tetragonal CoPdAs [No. 129] | DFT-PBEsol | volume: 13.4 Å³ per atom
orthorhombic GeClF3 [No. 36], at 3 GPa | r2SCAN+D3(BJ) | unit-cell parameter a: 6.842 Å | cell length b: 9.904 Å | cell parameter along the c axis: 4.587 Å | D_calc: 3.527 g/cm³ | average nearest-neighbour interatomic distance: 1.769 Å | average Ge-site bond length (3 nearest neighbors): 1.699 Å
monoclinic La3Ru2Ga3 [No. 12] | DFT-PBEsol | compression modulus: 73 GPa
orthorhombic Ir2Rh4Al3Sn3 [No. 47] | HSE03+SOC | calculated electronic band gap: 0.00 eV
Mn5Co [Cmmm] | WC | magnetic moment: 0.00 μB/atom
tetragonal NbSiSe [No. 129], -1.6% biaxial strain in the (001) plane | r2SCAN+D3(BJ) | volume: 17.9 Å³ per atom
orthorhombic BaSrRhH5 [No. 44] | SevenNet-l3i5 (machine-learned potential) | modulus of rigidity (Hill average): 18.21 GPa | Young's modulus (Voigt–Reuss–Hill average): 47.38 GPa | ν (Hill average): 0.301 | polycrystalline longitudinal sound velocity: 3.748 km/s | polycrystalline shear wave velocity: 2.000 km/s | elastic-constant Debye temperature T_D: 268.7 K
Cu3Au-type TiPt3, +1% uniaxial strain along [001], other dimensions held | MEAM (force field) | strain energy: 1.543 meV atom⁻¹ | applied uniaxial stress (σ > 0 for tension): 3.198 GPa
NbPt [Pm-3m] | PET-OMAD-S (machine-learned potential) | E_form: -0.24 eV/atom
WMoS3Se, 2D slab, +1% uniaxial strain in its plane, at right angles to a shortest lattice vector | Stillinger-Weber (force field) | strain energy: 0.992 meV atom⁻¹ | uniaxial stress (tension positive): 1.085 N/m
tetragonal IrPtAg3Al5 [No. 99] | DFT-PBEsol | volume: 15.3 Å³ per atom
TiHf2TaSi4 [Pmmm], -1.5% uniaxial strain along [100] | DFT-PBEsol | volume: 15.8 Å³ per atom
SnSi4CGe4 [I-4m2] | TM (remark: doubtful: it includes the strain energy of another functional's geometry) | E_form: 0.26 eV/atom
cubic barium hexafluorostannate [No. 225] | GW (G0W0@r2SCAN) | calculated electronic band gap: 10.44 eV
Kr [Fm-3m], at 4 GPa | HSE06+D3 | unit-cell parameter a: 5.124 Å | D_calc: 4.138 g/cm³ | average nearest-neighbour interatomic distance: 3.623 Å; vs lab value: Kr (fcc, Fm-3m) at ambient pressure: density = 3 g/cm³ (85 K, X-ray)
monoclinic Sr3Mg2As4 [No. 12] | DFT-PBEsol | E_form: -0.98 eV/atom
monoclinic HfSnTe4 [No. 12] | DFT (r2SCAN) (remark: doubtful: it includes the strain energy of another functional's geometry) | E_form: -0.53 eV/atom
monoclinic YbHOSe [No. 11] | DFT (r2SCAN) (remark: 4f levels left out) | modulus of rigidity (Hill average): 32.43 GPa | Young's modulus (Voigt–Reuss–Hill average): 84.94 GPa | ν (Hill average): 0.310 | polycrystalline longitudinal sound velocity: 4.076 km/s | polycrystalline shear wave velocity: 2.141 km/s
Pd2Ga [I4/mcm] | DFT-PBEsol | calculated electronic band gap: 0.00 eV
delafossite copper indium oxide [No. 166] | DFT (r2SCAN) | average electron effective mass: 0.51 m_e
SrNiGa6 [P4/mmm], on the lattice of CaNiGa6 | MACE-MPA-0 (machine-learned potential) | compression modulus: 75 GPa
hexagonal triiron nitride [No. 187] | PBEsol+DMFT | long-time d-shell moment in the paramagnet (maximum over sites): 1.386 μB | largest equal-time local magnetic moment of any d shell: 2.238 μB | effective mass enhancement: 2.295
PbVS3 [Cmc21], spins ferromagnetic | DFT (r2SCAN) (remark: doubtful: it includes the strain energy of another functional's geometry) | E_form: -0.81 eV/atom
W6Ni7 [R-3m], +1% biaxial strain in the (0001) plane | r2SCAN-L | electronic DOS in a window of about ±0.4 eV centered on the Fermi energy: 1.097 states/eV per atom